Crystal, Symmetry, Case, Method, Remark, Result
free-standing (101) slab of tetragonal (P42/nmc) HfO2 with 5 cation layers, -, "3.6 × 3.6 × 5.2 Å cell setting, surface peroxide formed by adding 4 O per face per 45 Å² cell", LDA on r2SCAN+rVV10 geometries, not checked against measurements, energy of the parent bulk crystal relative to the bulk monoclinic (P21/c) phase 114.6 meV per cation
electron-impact fragmentation of ClO2F gas into the cation ClOF⁺ and the atomic anion O⁻, -, -, PBE0-D3(BJ)//ωB97X-D3(BJ), not checked against measurements, thermochemical onset at 0 K 12.33 eV
"β-phase Si3N4(0001) with mixed surface termination, 6.0 NH2 plus 6.0 NH per nm²", -, "etch step (*N)2(*NH)Si(NH2) + SF4(g) → (*N)2(*NH)SiF + SF3(NH2)(g) (SF4 replacing NH2), 1.50 nm² surface cell", ωB97M-V//r2SCAN+rVV10 with a CCSD(T) cluster correction, not checked against measurements, "pre-reaction adsorption energy, negative for a bound state -0.39 eV; net reaction energy including product desorption, relative to the separated reactants -1.50 eV; energy change from the separated reactants to the products as adsorbed, desorption not included -2.20 eV; E_des(product) 0.70 eV"
B-doped wurtzite Al0.67Sc0.33N with B on 16.7% of cation sites, -, "-2% biaxially strained (0001) film, disorder represented by a single Al24Sc16B8N48 SQS, concerted polarization flip through the flat-layered hexagonal structure", r2SCAN+rVV10, -, "spontaneous polarization Ps (half the switched charge along c) 113.2 μC/cm²; average anion displacement during polarization switching, measured against the cations 1.024 angstrom; path-averaged dynamical charge of the anion -2.95 e"
elemental silicon, -, "Se_Si, charge +1, spin 1/2, about Td symmetry, nucleus: Si with 4 Si at 2.36 Å, 5.92 Å from the atom with the most spin, mean of 24 alike", hybrid DFT (HSE06), the isotropic part lacks core polarization, A_iso(²⁹Si) -2.60 MHz; anisotropic ²⁹Si hyperfine constant b (A∥ = a + 2b) -0.09 MHz
wurtzite Ga0.75Sc0.25N with La on 12.5% of the cation sites, -, "stress-free, one quasi-random Ga30Sc12La6N48 cell", DFT-PBEsol, not checked against measurements, thickness coupling coefficient kt² 11.3 %
amorphous SiO2 surface with OH at an areal density of 4.1 nm⁻², -, "C atom (bonded to 3 H and Al; C-Al 2.01 Å) of intact adsorbed AlMe3, adsorbate coverage of 0.69 per nm²", r2SCAN+rVV10, "one small patch, and a learned potential made the glass; the surface is metastable, as it has a lower form; at best metastable, as a reacted form is lower", interatomic distance between bonded C and H atoms 1.10 angstrom; height h above the top non-H atom of the adsorbate-free slab 1.6 angstrom
gas-phase dissociative electron attachment e⁻ + NbF4(NHMe) → NbF4⁻ + NHMe, -, -, r2SCAN-D4//ωB97X-D3(BJ), not checked against measurements, thermochemical onset at 0 K 1.98 eV
α-Al2O3, R-3c, "C on Al's site next to a vacancy of Al, charge +3, spin 5/2, about C1 symmetry, nucleus: Al with 6 O at 1.83 to 2.00 Å, 1.98 Å from the atom with the most spin", PBEsol on HSE06 geometries, the isotropic part lacks core polarization, isotropic ²⁷Al HFCC -7.03 MHz; axial part b of the aluminum-27 hyperfine interaction (A∥ = A_iso + 2b) 0.08 MHz
isolated neutral B–Se atom pair, -, "B → Se (at rest), vs. E_lab, classical scattering on the repulsive part of V(r), lowest state found", scalar-relativistic r2SCAN, not checked against measurements, nuclear stopping cross-section Sn(E) at E = 114 eV 53.7 eV Å²; nuclear stopping cross-section Sn(E) at E = 341 eV 85.6 eV Å²; nuclear stopping cross-section Sn(E) at E = 1137 eV 128 eV Å²; nuclear stopping cross-section Sn(E) at E = 3411 eV 154 eV Å²
reaction Ru(EtCp)(dmpd)* → Ru(cyclo[C(CHCH3)CHCHCHCH])(dmpd)* + H* on Ru(0001) precovered with 5.0 O per nm², -, "1.59 nm² cell, dmpd: 2,4-dimethylpentadienyl", harmonic transition-state theory on optB88-vdW//rev-vdW-DF2, "the same calculation in rev-vdW-DF2 missed its lab check on clean surfaces' barriers; the barrier may be too high, as the path starts above the reactants' lowest state; may be too fast, as any rise to the separated fragments isn't counted", log10 of the forward rate constant in s⁻¹ at 200 °C 3.4; log10 of the forward rate constant in s⁻¹ at 300 °C 5.0; log10 of the forward rate constant in s⁻¹ at 400 °C 6.1
a 5-atom Mn cluster on W(110), -, unreacted with the surface, r2SCAN+rVV10, this method missed its lab check, energy of the heaped or upright form less the flat-lying form 1.48 eV
amorphous 10:1:1 indium-gallium-zinc oxide, -, "O atom (bonded to 3 In; 3.80 Å from the defect) at an O vacancy holding two H (charge 0; as two H on metals; the missing O was bonded to 2 In, 1 Ga and 1 Zn; nearest metals Ga at 2.2 Å, Zn at 2.2 Å, In at 2.2 Å, In at 2.3 Å and In at 3.6 Å)", DFT (r2SCAN), such values missed their lab check; a learned potential made the glass, ¹⁷O quadrupole coupling C_Q (eQV_zz/h) 5.76 MHz; asymmetry ηQ of the quadrupole coupling tensor 0.14
an O vacancy near the interface of amorphous HfO2 on amorphous InGa3Zn2O8, -, "6.3 Å into the amorphous InGa3Zn2O8 from interface 1, total charge 0, reaction: the O vacancy + H2 → 2 H on its cations", hybrid DFT (HSE06), one path at one site in one model; an end point may not be fully relaxed; not checked against measurements, "Ea,rev 1.29 eV"
electron-impact fragmentation of CdBr2 gas into the cation CdBr⁺ and the atomic anion Br⁻, -, -, ωB97M-V//ωB97X-D3(BJ), not checked against measurements, thermochemical onset at 0 K 8.54 eV
a-Ta2O5 slab with 4.7 surface OH per nm², -, "reaction [C4H9S]* + Hf(NMe2)4 → NMe2* + [C4H9S]Hf(NMe2)3 (Hf(NMe2)4 = tetrakis(dimethylamido)hafnium) at a full inhibitor layer of butanethiol (bound by BuSH + OH* → C4H9S* + H2O; 3.1 per nm²), surface cell area 1.27 nm², p = 10 Pa", transition-state theory on rev-vdW-DF2//r2SCAN+rVV10, "not checked against measurements; no saddle was found; one patch of a glass that a learned potential made; the adsorbed product is only the whole precursor, with a bridging ligand; the products lie above the transition state; the slab has a lower form; with estimated vibrations", "log₁₀ of the net reaction rate per surface site (s⁻¹) at 150 °C, side reactions ignored 3.9; log₁₀ of the net reaction rate per surface site (s⁻¹) at 250 °C, side reactions ignored 3.8; log₁₀ of the net reaction rate per surface site (s⁻¹) at 350 °C, side reactions ignored 3.7"
crystalline CuCl2, C2/m, etch reaction CuCl2(s) + 2 PMe3(g) → CuCl2(PMe3)2(g), rev-vdW-DF2//r2SCAN+rVV10, only r2SCAN+rVV10 has a lab check's verdict, overall ΔE per removed atom -1.11 eV
gas-phase ion-pair formation e⁻ + BMe(NH2) → BMe⁺ + NH2⁻ + e⁻, -, -, ωB97M-V//ωB97X-D3(BJ), not checked against measurements, thermochemical onset at 0 K 12.61 eV
the gas-phase dissociative electron attachment e⁻ + MoCpF → MoF + Cp⁻, -, -, PBE0-D3(BJ)//ωB97X-D3(BJ), not checked against measurements, thermochemical onset at 0 K 2.18 eV
gaseous CuCl(NMe3), -, name: chloro(trimethylamine)copper, binary-encounter-Bethe (BEB) theory on Hartree-Fock orbitals with an ωB97M-V threshold, not checked against measurements; its ionization threshold is unsure; Hartree-Fock's electronic state may differ from DFT's, maximum total electron ionization cross section σ_max 16.2 Å²; electron kinetic energy at the ionisation cross-section peak (E_peak) 84 eV
amorphous 1:3:2 indium-gallium-zinc oxide, -, "O atom (bonded to 1 In, 1 Ga and 2 Zn; to 1 In, 1 Ga and 1 Zn without the defect; 3.06 Å from the defect) at an O vacancy holding one H (charge -1; as H on metal; the missing O was bonded to 1 In and 2 Ga; nearest metals Ga at 1.5 Å, Ga at 1.7 Å, In at 2.7 Å, Zn at 3.1 Å and In at 3.5 Å)", DFT (r2SCAN), "not checked against measurements; a learned potential made the glass; metals trap two of the electrons, and in HSE06 such forms are almost never as stable as charge +1; without the cell's charged background, about 0.2 eV higher per unit of positive charge; with the core hole its sign may differ", initial-state contribution to the O 1s binding energy shift from the average over O atoms in the defect-free film -0.27 eV; initial-state oxygen 1s core-electron binding energy minus that of the same atom without the defect -0.15 eV
cobalt monosilicide, P2_13, "one O atom captured by the Co monovacancy, O coordinated by 2 Si and 1 Co", DFT (r2SCAN), -, O Bader charge -1.59 e; Bader atomic volume of oxygen 9.8 Å³
gas-phase reaction FeCp2 + HF → FeCpF + CpH, -, -, ωB97M(2)//PBE0-D3(BJ), not checked against measurements; far from the other functionals; the products need a change of spin; the barrier from the reactants' complex may be much higher, "one-step enthalpic barrier at 298 K, measured from the isolated reactants 291.7 kJ mol⁻¹"
intermediate in the aqueous cleavage of the Si-Br bond of SiH(SiH3)2-Br (a cluster model of silicon after a halogen's etch) by HF2⁻, -, "3 further explicit waters, etchant at 1 mol/L, associative path; at this point: adduct", ωB97M-V/SMD//B3LYP-D4, -, Si-Br Wiberg bond order (bond to the leaving group) 0.30; IAO net charge q(Si) of the central atom 0.60 e; IAO charge q(Br) of the leaving atom -0.71 e; Wiberg bond index of the newly formed Si–F bond 0.44